Calculated properties

r2SCAN+rVV10 run on AgHg2InTe4 (I-42m, No. 121), neutral vacancy on the In sublattice, In-rich finished: formation energy = 2.25 eV